Relaxed structures from a DFT study of an N vacancy near the interface of Si3N4 on Si(111)

They can include metastable forms and reference structures, such as a clean host or a free molecule. Learned potentials proposed many of the starting structures, and made any amorphous part.

A periodic cell (H25N82Si172, charge -1), relaxed in r2SCAN:
279
Lattice="11.5491 0 0 0 13.3358 0 -0.9832 0.6514 26.3475" pbc="T T T"
Si 1.624 3.367 0.514
Si 7.424 6.497 0.459
Si 11.133 6.669 0.453
Si 3.597 6.872 0.626
Si 1.817 10.153 0.648
Si 11.245 0.299 0.711
Si 5.284 3.572 0.701
Si 5.698 10.206 0.731
Si 3.508 0.171 0.76
Si 9.336 10.227 0.921
Si 9.346 3.374 1.017
Si 7.514 0.172 1.132
Si 1.619 5.662 1.213
Si 11.331 8.988 1.233
Si 7.485 8.845 1.387
Si 5.45 5.73 1.546
Si 3.703 9.071 1.464
Si 1.59 12.374 1.478
Si 3.496 2.361 1.583
Si 7.265 2.457 1.613
Si 9.32 5.657 1.601
Si 5.482 12.403 1.556
Si 11.329 2.39 1.723
Si 9.453 12.408 1.796
Si 1.662 5.671 3.684
Si 11.329 8.998 3.703
Si 3.644 9.035 3.821
Si 7.455 8.968 3.79
Si 3.564 2.369 3.924
Si 5.518 5.725 3.902
Si 9.354 5.702 3.936
Si 1.636 12.375 3.856
Si 5.494 12.4 3.895
Si 7.39 2.402 3.95
Si 11.308 2.361 4.031
Si 9.433 12.376 4.077
Si 1.692 7.892 4.538
Si 3.566 4.602 4.639
Si 9.405 7.939 4.623
Si 7.429 11.233 4.605
Si 3.578 11.256 4.614
Si 1.674 1.235 4.749
Si 5.49 1.272 4.724
Si 7.424 4.608 4.725
Si 11.312 4.609 4.665
Si 5.532 7.938 4.681
Si 11.335 11.189 4.686
Si 9.333 1.286 4.757
Si 1.694 7.897 6.93
Si -0.256 4.592 7.027
Si 3.589 4.585 7.024
Si 5.52 7.941 7.032
Si 9.382 7.929 6.987
Si -0.235 11.25 7.03
Si 3.595 11.259 6.96
Si 7.417 11.261 6.981
Si 1.681 1.252 7.094
Si 5.516 1.27 7.068
Si 9.34 1.266 7.104
Si 7.447 4.603 7.067
Si 1.691 10.128 7.726
Si 9.348 10.155 7.734
Si -0.234 6.813 7.762
Si 3.603 6.796 7.8
Si 7.441 6.832 7.801
Si 5.502 10.169 7.809
Si -0.261 13.493 7.849
Si 3.613 13.452 7.809
Si 1.655 3.494 7.852
Si 5.532 3.495 7.864
Si 9.36 3.482 7.876
Si 7.408 13.471 7.879
Si 1.689 10.162 10.05
Si -0.231 6.805 10.108
Si 7.418 6.821 10.149
Si 9.336 10.152 10.062
Si 3.635 13.443 10.141
Si 1.649 3.504 10.226
Si 5.57 3.487 10.245
Si 9.349 3.463 10.249
Si 3.624 6.773 10.166
Si 5.496 10.174 10.175
Si -0.254 13.531 10.219
Si 7.4 13.466 10.272
Si -0.255 9.061 10.728
Si 3.611 2.341 10.833
Si 3.559 9.01 10.846
Si 9.358 5.726 10.874
Si 7.426 9.045 10.897
Si 9.372 12.346 10.892
Si 1.695 12.378 10.886
Si 1.682 5.742 11.011
Si -0.273 2.426 11.121
Si 5.547 5.702 11.087
Si 5.474 12.344 11.135
Si 7.449 2.334 11.173
Si -0.28 9.066 13.015
Si 3.607 2.334 13.127
Si 9.357 5.805 13.19
Si 3.481 9.029 13.158
Si 7.356 9.056 13.233
Si 9.386 12.33 13.212
Si 1.68 12.438 13.221
Si 1.774 5.805 13.399
Si 5.587 5.701 13.514
Si 7.479 2.297 13.648
Si -0.285 2.568 13.55
Si 5.401 12.304 13.579
Si 9.353 8.045 13.891
Si -0.193 11.242 13.89
Si 1.67 1.353 14.037
Si 7.454 11.241 14.044
Si 3.634 4.468 14.07
Si 5.384 8.012 14.061
Si 1.529 8.057 14.094
Si -0.252 5.037 14.206
Si 3.389 11.099 14.193
Si 9.553 1.062 14.283
Si 5.321 1.205 14.339
Si 7.628 4.662 14.322
H 7.661 11.047 15.511
N 9.674 8.225 15.603
N 0.159 11.216 15.624
N 1.964 1.456 15.742
N 3.524 3.889 15.677
N 5.134 8.341 15.738
H 7.062 2.234 15.774
N -0.55 5.886 15.811
N 1.029 8.422 15.809
N 2.99 10.412 15.8
N 9.892 13.595 15.836
N 8.053 4.879 16.017
H 9.329 9.1 15.987
N 4.784 1.244 16.061
Si 3.351 2.256 16.312
Si -0.432 7.624 16.333
Si 1.338 10.096 16.331
H 1.522 0.807 16.402
H 5.615 7.714 16.381
H -0.356 3.218 16.637
Si 9.682 5.055 16.611
Si 4.289 9.53 16.669
Si -0.558 12.399 16.652
N 7.119 2.34 16.786
N 10.209 3.417 16.778
N 7.102 13.082 17.193
Si 8.81 13.386 17.173
Si 7.061 4.019 17.25
Si 3.999 4.441 17.263
Si 5.967 1.187 17.36
N 5.293 10.722 17.355
H 3.456 12.593 17.414
N 5.599 4.726 17.479
H 8.141 7.889 17.515
H 1.957 5.474 17.661
N 9.69 11.93 17.658
N 0.648 13.084 17.723
H 3.265 7.762 17.769
N 3.277 2.899 17.883
Si 6.654 11.55 17.912
N 2.902 5.561 18.018
N 3.618 8.691 18.001
N 0.992 10.422 18.02
N 9.557 5.853 18.135
N 10.824 8.182 18.059
H 0.266 0.56 18.204
Si 9.596 2.769 18.234
N 3.228 12.252 18.344
N 9.396 1.088 18.399
Si 9.231 7.48 18.393
N 7.86 10.396 18.527
N 8.131 3.67 18.626
Si 1.596 11.964 18.67
H 10.155 5.453 18.852
Si 4.468 11.161 18.92
N 5.166 1.468 19.007
Si 0.113 9.349 19.049
H 0.164 3.543 19.063
Si 9.261 11.231 19.133
N -0.629 2.983 19.343
N 5.893 12.108 19.335
Si 3.786 2.579 19.445
H 7.361 1.099 19.51
N 6.006 8.307 19.524
Si 4.306 8.769 19.644
Si 3.081 5.629 19.726
Si 7.311 9.348 19.717
Si 8.717 0.695 19.917
H 1.779 1.481 19.934
N 8.411 7.828 19.97
N 10.375 10.181 20.016
Si 5.626 13.572 20.121
Si 7.758 4.238 20.164
N 3.708 7.153 20.157
N 4.051 4.181 20.259
N 6.571 5.476 20.294
N 1.242 8.999 20.348
N 8.635 12.359 20.306
N 1.577 11.967 20.409
N 2.478 1.972 20.485
N 1.508 6.115 20.54
Si 6.728 7.096 20.478
H 9.019 7.895 20.793
Si 10.376 3.206 20.922
N 9.248 4.536 20.939
Si 2.235 7.664 20.89
N 9.198 1.854 21.122
N 6.755 3.261 21.214
Si 5.482 4.442 21.213
N 7.221 10.011 21.269
Si 1.429 10.473 21.335
N 4.442 12.992 21.252
N 6.654 0.63 21.536
Si 2.876 12.44 21.582
N 0.264 3.925 21.735
Si 7.786 11.615 21.742
Si 10.258 10.146 21.793
Si 7.635 1.992 21.939
Si 0.591 5.576 21.851
Si 3.812 9.389 22.08
Si 2.127 1.907 22.191
N 6.554 7.386 22.181
N 2.877 10.822 22.199
Si 9.417 5.042 22.528
N 10.65 6.261 22.468
N 2.649 8.114 22.516
N 0.224 10.426 22.512
Si 6.633 9.009 22.594
N 9.184 11.241 22.615
Si 5.544 13.158 22.555
N 9.617 8.76 22.775
N 2.466 13.61 22.751
N 5.175 5.002 22.87
N 6.558 11.912 23.046
N 0.67 1.974 23.18
N 3.374 2.666 23.228
H 2.424 5.299 23.231
N 5.098 9.504 23.183
N 8.03 5.476 23.331
N 1.513 5.743 23.349
Si 6.449 6.124 23.389
Si 0.158 3.592 23.485
N 10.001 3.69 23.477
N 7.849 1.934 23.643
Si 10.434 7.491 23.642
Si 8.944 9.999 23.808
Si 1.868 7.417 23.862
Si 3.335 1.044 24.012
Si 4.414 3.841 23.991
N 5.009 13.924 23.998
N 7.338 9.59 24.12
Si 5.957 10.675 24.107
N 0.368 8.18 24.196
Si 0.235 9.931 24.173
Si 6.399 1.546 24.543
Si 9.156 2.692 24.586
Si 0.626 1.726 24.883
N 5.639 2.998 24.867
N 10.229 10.241 24.912
Si 8.334 5.68 25.005
H 3.825 7.846 24.975
H 2.134 11.094 24.991
N 9.652 6.861 25.125
N 0.672 3.475 25.191
H 6.319 3.68 25.201
N 6.717 6.443 25.164
N 2.897 7.517 25.232
N 10.38 1.468 25.337
H 3.368 5.537 25.331
N 1.212 10.778 25.267
H 10.222 11.19 25.269
H 4.991 12.3 25.267
N 2.195 0.978 25.369
N 3.867 4.655 25.392
N 5.07 11.293 25.409
N 8.524 4.025 25.62
H 7.688 13.325 25.582
N 7.107 0.775 25.849
H 8.156 11.289 25.841

A periodic cell (H25N82Si172, charge +1), relaxed in r2SCAN:
279
Lattice="11.5491 0 0 0 13.3358 0 -0.9832 0.6514 26.3475" pbc="T T T"
Si 1.617 3.364 0.491
Si 7.423 6.503 0.461
Si 11.137 6.681 0.453
Si 3.603 6.893 0.601
Si 11.232 0.295 0.717
Si 5.277 3.583 0.7
Si 1.807 10.164 0.653
Si 5.688 10.204 0.748
Si 3.504 0.168 0.762
Si 9.331 10.227 0.924
Si 9.346 3.374 0.999
Si 7.507 0.179 1.142
Si 1.626 5.665 1.186
Si 11.328 8.992 1.259
Si 7.481 8.847 1.394
Si 5.444 5.74 1.536
Si 3.691 9.078 1.47
Si 1.582 12.379 1.486
Si 3.489 2.364 1.57
Si 7.262 2.468 1.611
Si 9.322 5.657 1.589
Si 5.478 12.404 1.565
Si 11.326 2.393 1.713
Si 9.444 12.407 1.803
Si 1.663 5.674 3.671
Si 11.324 9 3.72
Si 3.637 9.038 3.828
Si 7.45 8.969 3.798
Si 3.558 2.372 3.916
Si 5.512 5.73 3.897
Si 9.352 5.7 3.931
Si 1.629 12.374 3.868
Si 5.488 12.402 3.905
Si 7.386 2.408 3.952
Si 11.305 2.363 4.024
Si 9.426 12.375 4.087
Si 1.689 7.89 4.539
Si 3.562 4.604 4.632
Si 9.397 7.936 4.625
Si 7.422 11.233 4.612
Si 3.572 11.256 4.622
Si 1.669 1.237 4.744
Si 5.484 1.278 4.722
Si 7.418 4.615 4.724
Si 11.312 4.611 4.654
Si 5.526 7.939 4.682
Si 11.327 11.189 4.703
Si 9.329 1.289 4.752
Si 1.689 7.893 6.935
Si -0.259 4.591 7.019
Si 3.585 4.585 7.02
Si 5.514 7.939 7.035
Si 9.373 7.924 6.992
Si 3.589 11.255 6.97
Si 7.408 11.258 6.989
Si 1.677 1.249 7.089
Si 5.509 1.274 7.071
Si 9.336 1.265 7.101
Si 7.44 4.606 7.071
Si -0.245 11.24 7.053
Si 1.688 10.121 7.74
Si 1.651 3.491 7.842
Si -0.24 6.809 7.758
Si 3.599 6.794 7.802
Si 7.432 6.833 7.813
Si 9.331 10.144 7.752
Si 5.496 10.164 7.817
Si 3.607 13.45 7.808
Si -0.265 13.492 7.843
Si 5.525 3.499 7.868
Si 9.356 3.481 7.868
Si 7.402 13.472 7.872
Si -0.239 6.797 10.104
Si 1.687 10.148 10.07
Si 9.307 10.133 10.088
Si 3.629 13.438 10.141
Si 1.645 3.496 10.215
Si 9.345 3.459 10.242
Si 3.621 6.767 10.171
Si 7.406 6.821 10.168
Si 5.49 10.167 10.188
Si -0.257 13.526 10.212
Si 5.56 3.491 10.255
Si 7.395 13.465 10.265
Si -0.268 9.053 10.724
Si 3.602 2.334 10.832
Si 9.351 5.72 10.869
Si 3.565 8.996 10.873
Si 9.367 12.341 10.872
Si 1.689 12.369 10.884
Si 1.676 5.732 10.997
Si 7.391 9.031 10.961
Si -0.275 2.422 11.109
Si 5.538 5.707 11.111
Si 5.472 12.343 11.13
Si 7.443 2.333 11.16
Si -0.307 9.045 13.009
Si 3.599 2.317 13.127
Si 9.351 5.794 13.184
Si 3.491 9.005 13.196
Si 9.378 12.33 13.186
Si 1.672 12.423 13.222
Si 7.303 9.038 13.326
Si 1.774 5.779 13.382
Si -0.282 2.562 13.538
Si 7.47 2.299 13.63
Si 5.579 5.691 13.553
Si 5.413 12.305 13.575
Si 9.323 8.028 13.896
Si -0.21 11.226 13.868
Si 1.664 1.335 14.046
Si 3.631 4.449 14.071
Si 1.519 8.028 14.058
Si 7.464 11.249 14.058
Si 9.537 1.073 14.239
Si -0.253 5.026 14.193
Si 5.333 7.971 14.225
Si 3.406 11.1 14.169
Si 5.324 1.202 14.332
Si 7.632 4.656 14.327
H 7.726 11.125 15.526
N 9.663 8.215 15.612
N 0.135 11.199 15.642
N 3.531 3.874 15.681
N 1.978 1.424 15.754
H 7.054 2.256 15.765
N -0.537 5.888 15.809
N 1.03 8.408 15.798
N 2.987 10.399 15.812
N 9.877 13.62 15.811
N 8.079 4.874 16.021
N 4.99 8.234 15.955
H 9.338 9.104 15.979
N 4.796 1.242 16.065
Si 1.328 10.078 16.222
Si 3.357 2.247 16.31
Si -0.438 7.611 16.304
H 1.399 0.944 16.442
Si 9.704 5.053 16.613
H 5.424 7.566 16.592
Si 10.926 12.41 16.594
H -0.306 3.245 16.654
Si 4.343 9.643 16.667
N 7.145 2.345 16.777
N 10.259 3.432 16.812
N 5.379 10.983 16.933
Si 8.816 13.45 17.165
Si 7.091 4.021 17.251
Si 4.017 4.42 17.258
H 3.219 12.988 17.284
N 7.132 13.142 17.251
Si 5.976 1.218 17.358
N 5.619 4.711 17.484
H 8.11 7.894 17.516
H 2.004 5.61 17.561
N 9.642 11.931 17.612
Si 6.707 11.569 17.819
N 0.512 13.083 17.751
N 3.297 2.874 17.887
N 2.909 5.522 18.002
N 10.802 8.216 18.035
N 1.174 10.337 18.04
N 9.567 5.865 18.135
N 3.123 12.434 18.13
Si 9.65 2.784 18.262
H 2.107 9.913 18.346
H -0.014 13.776 18.289
N 9.457 1.095 18.407
Si 9.218 7.482 18.367
N 3.859 9.678 18.449
Si 4.41 11.364 18.366
N 7.828 10.38 18.492
N 8.165 3.662 18.628
Si 1.559 12.092 18.654
H 10.112 5.459 18.888
N 5.173 1.436 19.012
H 0.141 3.633 19.135
Si 0.039 9.324 19.077
Si 9.225 11.247 19.093
N 5.742 12.009 19.213
Si 3.792 2.568 19.45
N -0.587 2.978 19.392
H 7.382 1.144 19.482
N 6.049 8.243 19.5
Si 3.058 5.618 19.688
Si 7.319 9.344 19.714
Si 4.411 8.682 19.786
Si 8.719 0.705 19.898
H 1.632 1.889 19.888
N 3.604 7.22 20.014
N 8.446 7.841 19.972
N 10.359 10.217 19.983
Si 5.602 13.5 20.087
N 4.064 4.205 20.238
Si 7.774 4.198 20.17
N 6.606 5.455 20.307
N 1.202 9.011 20.331
N 8.591 12.357 20.254
N 1.628 11.962 20.357
N 2.462 1.959 20.475
N 1.501 6.097 20.542
Si 6.817 7.064 20.495
H 9.069 7.919 20.785
N 9.26 4.525 20.942
Si 2.163 7.659 20.857
Si 10.381 3.187 20.972
N 9.202 1.831 21.125
N 6.741 3.215 21.198
Si 5.494 4.43 21.215
N 7.189 10.033 21.245
N 4.45 12.973 21.237
Si 1.421 10.49 21.323
N 6.693 13.864 21.486
Si 2.879 12.47 21.571
Si 7.757 11.657 21.736
N 0.305 3.911 21.769
Si 10.247 10.183 21.785
Si 7.63 1.946 21.926
Si 0.618 5.566 21.898
Si 3.833 9.438 22.084
Si 2.105 1.909 22.188
N 6.562 7.393 22.169
N 2.877 10.838 22.162
N 2.687 8.15 22.434
Si 9.419 5.04 22.53
N 10.665 6.25 22.479
N 0.217 10.485 22.485
Si 6.647 9.016 22.592
N 9.161 11.262 22.587
Si 5.542 13.147 22.554
N 9.628 8.782 22.744
N 2.477 13.614 22.738
N 5.178 5.005 22.859
N 6.541 11.9 23.059
N 0.635 1.907 23.168
N 3.352 2.671 23.224
H 2.482 5.362 23.227
N 5.106 9.504 23.176
N 8.039 5.49 23.324
N 1.578 5.817 23.337
N 9.973 3.635 23.425
Si 6.454 6.123 23.398
Si 0.123 3.517 23.484
N 7.827 1.899 23.627
Si 10.452 7.508 23.631
Si 1.912 7.473 23.83
Si 8.945 10.016 23.794
N 5.004 0.602 23.971
Si 3.327 1.052 24.012
Si 4.399 3.847 23.989
N 0.397 8.223 24.126
N 7.345 9.588 24.107
Si 5.959 10.67 24.126
Si 0.239 9.97 24.161
Si 6.385 1.547 24.547
Si 9.136 2.667 24.577
Si 0.609 1.684 24.883
N 5.627 3.003 24.853
N 10.231 10.257 24.881
Si 8.345 5.694 25.006
H 3.866 7.907 24.972
H 2.139 11.115 25.013
N 9.666 6.884 25.108
N 0.658 3.452 25.161
H 6.296 3.683 25.21
N 6.723 6.452 25.156
N 2.927 7.593 25.2
N 10.361 1.448 25.331
H 3.352 5.543 25.324
N 1.207 10.809 25.263
H 10.212 11.181 25.298
H 4.994 12.288 25.281
N 2.19 0.962 25.363
N 3.862 4.669 25.383
N 5.052 11.278 25.411
N 8.533 4.024 25.595
H 7.685 13.339 25.589
H 8.158 11.283 25.838
N 7.093 0.782 25.852

A periodic cell (H25N82Si172, charge +1), relaxed in r2SCAN:
279
Lattice="11.5491 0 0 0 13.3358 0 -0.9832 0.6514 26.3475" pbc="T T T"
Si 1.619 3.357 0.493
Si 7.425 6.499 0.466
Si 11.138 6.672 0.465
Si 3.608 6.889 0.614
Si 1.813 10.158 0.633
Si 11.235 0.289 0.721
Si 5.279 3.578 0.705
Si 5.693 10.202 0.748
Si 3.51 0.163 0.762
Si 9.339 10.223 0.92
Si 9.346 3.367 1.006
Si 7.51 0.175 1.144
Si 1.629 5.659 1.191
Si 11.335 8.987 1.259
Si 7.487 8.845 1.393
Si 5.448 5.735 1.544
Si 3.695 9.078 1.467
Si 1.587 12.371 1.48
Si 3.491 2.359 1.571
Si 7.263 2.463 1.617
Si 9.321 5.651 1.595
Si 5.481 12.401 1.567
Si 11.329 2.388 1.716
Si 9.446 12.401 1.805
Si 1.663 5.673 3.675
Si 11.326 9 3.72
Si 3.635 9.04 3.826
Si 7.451 8.969 3.797
Si 3.556 2.371 3.917
Si 5.512 5.729 3.903
Si 9.35 5.699 3.936
Si 1.628 12.371 3.865
Si 5.487 12.401 3.907
Si 7.385 2.407 3.956
Si 11.305 2.362 4.026
Si 9.425 12.373 4.089
Si 1.69 7.89 4.54
Si 3.561 4.604 4.637
Si 9.397 7.936 4.625
Si 7.421 11.232 4.615
Si 3.571 11.256 4.623
Si 1.669 1.235 4.743
Si 5.482 1.278 4.723
Si 7.417 4.614 4.729
Si 11.312 4.61 4.656
Si 5.524 7.941 4.68
Si 11.327 11.189 4.705
Si 9.329 1.288 4.754
Si 1.687 7.897 6.936
Si -0.262 4.593 7.021
Si 3.582 4.589 7.024
Si 5.51 7.944 7.034
Si 9.371 7.927 6.992
Si 3.586 11.257 6.971
Si 7.404 11.259 6.992
Si 1.674 1.252 7.09
Si 5.506 1.279 7.069
Si 9.332 1.267 7.102
Si 7.437 4.61 7.074
Si -0.248 11.242 7.056
Si 1.686 10.124 7.744
Si 1.648 3.494 7.845
Si -0.242 6.811 7.758
Si 3.597 6.799 7.805
Si 7.428 6.839 7.811
Si 9.326 10.146 7.756
Si 5.491 10.167 7.821
Si -0.267 13.494 7.844
Si 3.606 13.454 7.805
Si 5.522 3.503 7.869
Si 9.353 3.484 7.868
Si 7.396 13.475 7.87
Si -0.243 6.802 10.103
Si 9.3 10.138 10.093
Si 1.682 10.155 10.074
Si 3.628 13.445 10.137
Si 1.64 3.504 10.218
Si 9.34 3.464 10.242
Si 3.616 6.777 10.175
Si 7.4 6.831 10.166
Si 5.481 10.173 10.193
Si -0.261 13.532 10.212
Si 5.555 3.499 10.256
Si 7.385 13.471 10.262
Si -0.274 9.056 10.724
Si 3.598 2.341 10.829
Si 9.343 5.727 10.862
Si 3.557 9.004 10.884
Si 1.69 12.38 10.88
Si 9.357 12.35 10.865
Si 1.672 5.741 11.002
Si 7.381 9.037 10.968
Si -0.281 2.427 11.109
Si 5.533 5.716 11.111
Si 5.464 12.348 11.135
Si 7.436 2.339 11.157
Si -0.321 9.06 13.009
Si 3.592 2.329 13.122
Si 9.345 5.804 13.175
Si 3.471 9.022 13.21
Si 9.362 12.343 13.175
Si 1.669 12.441 13.216
Si 7.283 9.046 13.336
Si 1.77 5.8 13.389
Si -0.293 2.569 13.537
Si 7.46 2.306 13.625
Si 5.574 5.705 13.555
Si 5.395 12.309 13.585
Si -0.22 11.25 13.839
Si 9.31 8.038 13.893
Si 1.659 1.353 14.044
Si 3.629 4.46 14.065
Si 1.501 8.052 14.078
Si 7.452 11.26 14.057
Si 9.525 1.079 14.239
Si -0.258 5.032 14.176
Si 5.306 7.981 14.239
Si 3.381 11.109 14.198
Si 5.314 1.21 14.33
Si 7.628 4.661 14.319
H 7.717 11.135 15.525
N 9.649 8.216 15.608
N 0.121 11.229 15.589
N 3.555 3.881 15.674
N 1.973 1.455 15.751
H 7.075 2.235 15.759
N -0.552 5.89 15.783
N 1.015 8.425 15.817
N 2.953 10.41 15.838
N 9.856 13.619 15.805
N 8.088 4.863 16.013
N 4.941 8.229 15.975
H 9.339 9.113 15.973
N 4.791 1.248 16.067
Si 3.357 2.264 16.307
Si -0.448 7.605 16.291
Si 1.282 10.114 16.28
H 1.431 0.915 16.43
Si 9.712 5.043 16.596
H 5.455 7.614 16.606
Si -0.615 12.419 16.587
H -0.292 3.244 16.654
Si 4.296 9.647 16.691
N 7.158 2.328 16.772
N 10.27 3.424 16.802
N 5.356 10.967 16.959
Si 7.105 4.007 17.238
Si 8.81 13.444 17.162
Si 5.978 1.211 17.35
Si 4.033 4.428 17.25
H 3.233 12.983 17.313
N 7.124 13.128 17.258
N 5.639 4.706 17.468
H 8.096 7.855 17.527
H 2.701 6.398 17.581
N 9.65 11.935 17.615
N 0.537 13.144 17.695
Si 6.692 11.557 17.827
N 3.307 2.902 17.891
N 2.91 5.506 18.011
N 10.793 8.194 18.028
N 0.957 10.467 17.983
N 9.585 5.844 18.126
H 0.069 0.56 18.2
N 3.11 12.423 18.151
Si 9.655 2.779 18.251
N 9.451 1.095 18.402
Si 9.221 7.456 18.362
Si 4.39 11.354 18.397
N 3.859 9.663 18.499
N 7.831 10.373 18.494
N 8.169 3.652 18.623
Si 1.515 12.058 18.599
H 10.221 5.477 18.827
Si -0.001 9.416 18.943
N 5.178 1.435 19.006
H 0.159 3.615 19.114
Si 9.228 11.245 19.087
N 5.741 11.999 19.229
Si 3.797 2.556 19.446
N -0.58 2.976 19.383
H 2.134 9.34 19.436
H 7.384 1.123 19.484
N 6.076 8.223 19.506
Si 3.084 5.592 19.692
Si 7.342 9.331 19.717
Si 4.456 8.673 19.798
Si 8.73 0.698 19.893
H 1.642 1.839 19.886
N 3.62 7.211 20.01
N 8.463 7.82 19.976
N 10.351 10.183 19.988
N 1.4 9.092 20.149
Si 5.624 13.504 20.08
Si 7.781 4.187 20.164
N 4.064 4.187 20.253
N 6.611 5.444 20.312
N 1.605 12.009 20.34
N 8.604 12.35 20.256
N 2.466 1.952 20.475
Si 6.842 7.048 20.506
N 1.515 6.097 20.576
H 9.095 7.891 20.782
N 9.263 4.515 20.945
Si 2.221 7.614 20.899
Si 10.388 3.183 20.959
N 9.212 1.825 21.122
N 6.747 3.204 21.198
Si 5.502 4.418 21.221
N 7.199 10.022 21.247
N 4.46 13.006 21.23
Si 1.437 10.568 21.298
Si 2.886 12.514 21.536
N 6.712 13.854 21.488
Si 7.768 11.653 21.732
N 0.311 3.901 21.777
Si 10.233 10.135 21.772
Si 7.642 1.938 21.927
Si 0.622 5.553 21.924
Si 3.839 9.457 22.087
N 2.894 10.869 22.126
Si 2.101 1.913 22.189
N 6.565 7.387 22.176
N 0.237 10.357 22.43
Si 9.416 5.024 22.535
N 10.668 6.235 22.491
N 2.663 8.176 22.45
Si 5.551 13.148 22.55
Si 6.649 9.011 22.595
N 9.177 11.241 22.578
N 2.478 13.618 22.735
N 9.619 8.756 22.757
N 5.181 5 22.86
N 6.546 11.894 23.053
N 0.63 1.891 23.171
N 3.35 2.673 23.226
N 5.106 9.504 23.181
H 2.484 5.338 23.262
N 8.04 5.483 23.33
N 9.969 3.627 23.434
N 1.589 5.812 23.355
Si 6.456 6.117 23.404
Si 0.114 3.496 23.489
N 7.831 1.891 23.628
Si 10.443 7.484 23.649
Si 8.949 10.006 23.795
Si 1.911 7.46 23.855
N 5.008 0.599 23.967
Si 3.33 1.051 24.009
Si 4.402 3.843 23.993
N 0.391 8.193 24.149
N 7.347 9.587 24.11
Si 5.965 10.672 24.129
Si 0.249 9.934 24.151
Si 6.387 1.542 24.547
Si 9.134 2.656 24.584
Si 0.612 1.673 24.887
N 5.629 2.996 24.853
N 10.247 10.255 24.863
Si 8.341 5.681 25.015
H 3.87 7.922 24.981
H 2.156 11.086 24.994
N 9.662 6.868 25.122
N 0.659 3.442 25.161
H 6.295 3.676 25.218
N 6.722 6.444 25.16
N 2.935 7.594 25.21
N 1.217 10.795 25.234
N 10.361 1.438 25.334
H 3.369 5.547 25.33
H 10.237 11.18 25.277
H 4.998 12.29 25.283
N 2.195 0.955 25.361
N 3.869 4.668 25.387
N 5.055 11.28 25.411
N 8.528 4.012 25.6
H 7.694 13.341 25.592
H 8.174 11.279 25.832
N 7.096 0.78 25.853
